{"compound": "monoclinic calcium yttrium selenide CaY2Se4", "space_group": "P2/m", "system": "V_Se⁰ defect (5-fold site), 28-atom cell", "method": "r2SCAN meta-GGA", "average outward displacement of the defect's nearest neighbors [Å]": -0.015, "largest displacement of a host atom [Å]": 0.051}
{"compound": "(1 0 0) tetragonal Cu-Zn-Al compound CuZn2Al surface", "space_group": "I4/mmm", "system": "3.8 Å film", "method": "HSE06 hybrid DFT", "remark": "doubtful: it includes the strain energy of another functional's geometry", "surface energy [J/m2]": 1.06}
{"compound": "hexagonal niobium silicide Nb5Si3", "space_group": "P63/mcm", "system": "Re_Si defect, 1 in 12", "method": "SevenNet-0 (machine-learned potential)", "substitution energy E_sub [eV]": 1.59}
{"compound": "monoclinic potassium manganese fluoride KMnF4", "space_group": "P21/c", "method": "PBEsol+U", "net spin moment [Bohr magnetons per atom]": 0.67}
{"compound": "SrPt4In", "space_group": "F-43m", "method": "DFT (PBEsol)", "density of states within about 0.4 eV of the Fermi energy [states/eV per atom]": 0.410}
{"compound": "Ir3Pt", "space_group": "R-3m", "system": "(11-20) surface, 5.5 Å film", "method": "r2SCAN meta-GGA", "surface energy [J/m2]": 2.87}
{"compound": "(10-10) trigonal Au-Cu-Sn compound Au5CuSn6 surface", "space_group": "P-31m", "system": "12.9 Å film", "method": "DFT-LDA", "vacuum work function [eV]": 4.51}
{"compound": "Cu2In2TeS3", "space_group": "C2", "method": "r2SCAN meta-GGA", "atomic volume [Å³ per atom]": 23.2}
{"compound": "cubic iron aluminum silicide Fe2Al3Si", "space_group": "Fd-3m", "system": "Co_Si defect, 1 in 4", "method": "DFT (PBEsol)", "density of states within about 0.4 eV of the Fermi energy [states/eV per atom]": 0.741, "spin polarization around the Fermi energy [%]": -12.79, "total magnetic moment per cell [μB]": 2.087, "largest atomic spin magnetic moment [μB]": 0.880}
{"compound": "hexagonal strontium selenide SrSe", "space_group": "P63/mmc", "method": "HSE06 hybrid DFT", "a [Å]": 4.318, "unit-cell edge length c [Å]": 7.663, "calculated density [g/cm³]": 4.470, "mean nearest-neighbor separation [Å]": 3.144, "Sr–neighbour distance averaged over the 6 closest atoms [Å]": 3.144, "experiment": "SrSe (phase not stated): density = 4.54 g/cm³ (cubic)"}
{"compound": "(1 1 0) cubic Li-Zr-Rh-Sn compound LiZrRhSn surface", "space_group": "F-43m", "system": "6.8 Å film", "method": "DFT (PBEsol)", "surface energy [J/m2]": 1.75}
{"compound": "Ga3AlSeTe5", "space_group": "Cm", "system": "(010) surface, 4.1 Å film", "method": "GAM", "valence band maximum below the vacuum level [eV]": 5.29}
{"compound": "L12 NbRu3", "system": "Zr_Nb defect, 25% Zr", "method": "HSE06 hybrid DFT", "density of states within about 0.4 eV of the Fermi energy [states/eV per atom]": 0.831}
{"compound": "monoclinic gallium aluminum oxide Ga2Al3O8", "space_group": "C2/m", "method": "HSE06 hybrid DFT", "computed energy gap [eV]": 0.00}
{"compound": "orthorhombic Fe-Sn compound FeSn2", "space_group": "Fmmm", "system": "As_Fe defect, 1 in 12", "method": "DFT (PBEsol)", "substitution energy E_sub [eV]": 1.84}
{"compound": "monoclinic Ge4 S1 Se3", "space_group": "P21/m", "method": "DFT-LDA", "harmonic mean of the directional hole effective masses [m_0]": 0.487}
{"compound": "trigonal Ga2 P1 Sb1", "space_group": "P3m1", "system": "S_Sb defect (site 2 of 2), 1 in 8", "method": "r2SCAN+SOC", "computed energy separation between the highest filled and lowest empty states [eV]": 0.000}
{"compound": "cubic Mg-Cu-In compound MgCu2In", "space_group": "Fm-3m", "method": "r2SCAN meta-GGA", "formation energy from the elements [eV per atom]": -0.09}
{"compound": "monoclinic calcium nickel fluoride CaNi2F6", "space_group": "C2/m", "method": "HSE06 hybrid DFT", "largest atomic spin magnetic moment [μB]": 1.787, "median optical transition energy [eV]": 17.23}
{"compound": "TaNb3O10", "space_group": "P1", "system": "neutral Nb vacancy (site 2 of 3), 28-atom cell", "method": "HSE06 hybrid DFT", "average outward displacement of the defect's nearest neighbors [Å]": -0.272, "largest displacement of a host atom [Å]": 1.426}
{"compound": "monoclinic Ir-Pt-Ni compound Ir2Pt2Ni", "space_group": "C2/m", "method": "SevenNet-l3i5 (machine-learned potential)", "formation energy from the elements [eV per atom]": 0.08}
{"compound": "(0001) hexagonal Sc-Ti-In compound ScTi3In3 surface", "space_group": "P63/m", "system": "7.0 Å film", "method": "HISS", "density of states within about 0.2 eV of the Fermi energy [states/eV per atom]": 0.740}
{"compound": "monoclinic magnesium gallium aluminum oxide MgGaAlO4", "space_group": "Cm", "system": "Zn_Al defect (6-fold site), 1 in 8", "method": "WC", "computed width of the largest electronic gap close to EF [eV]": 3.104, "computed energy separation between the highest filled and lowest empty states [eV]": 0.140}
{"compound": "(0 1 0) orthorhombic Rb-Na-Bi compound RbNa2Bi surface", "space_group": "Pmmn", "system": "10.8 Å film", "method": "OFR2", "valence band maximum below the vacuum level [eV]": 2.76}
{"compound": "delafossite CuGaO2", "method": "DFT (PBEsol)", "median optical transition energy [eV]": 5.115}
{"compound": "monoclinic Cl4 Cs2 O2 Pu1", "space_group": "C2/m", "system": "N_O defect, 12.5% N", "method": "DFT (PBEsol)", "a [Å]": 12.24, "cell length b [Å]": 7.379, "unit-cell edge length c [Å]": 5.980, "average distance from the dopant site to its nearest neighbor [Å]": 1.711, "per-atom volume change ΔV/V0 [%]": -0.133}
{"compound": "Al1 H1 Si1 Sr1", "system": "(11-20) film, about 8 Å thick, with F for the outermost H", "method": "DFT (PBEsol)", "valence band maximum below the vacuum level [eV]": 4.11}
{"compound": "(1 0 0) tetragonal Ge2 N1 Sc2 Y2 surface", "space_group": "I4/mmm", "system": "4.3 Å film", "method": "HSE06 hybrid DFT", "computed energy gap [eV]": 0.00}
{"compound": "monoclinic Mn-Pt compound Mn3Pt5", "space_group": "P2/m", "system": "V_Pt⁰ defect (site 4 of 4), 32-atom cell, Mn-rich", "method": "MACE-MPA-0 (machine-learned potential)", "formation enthalpy [eV]": 1.26}
{"compound": "cubic titanium copper oxide Ti4Cu3O12", "space_group": "Im-3", "method": "DFT (PBEsol)", "density of states within about 0.4 eV of the Fermi energy [states/eV per atom]": 0.296}
{"compound": "monoclinic cobalt nickel selenide Co3NiSe8", "space_group": "C2/m", "method": "rVV10", "formation energy from the elements [eV per atom]": -0.27}
{"compound": "(1 0 0) tetragonal manganese silver selenide MnAg3Se4 surface", "space_group": "I-42m", "system": "5.8 Å film", "method": "r2SCAN meta-GGA", "net spin moment [Bohr magnetons per atom]": 0.25}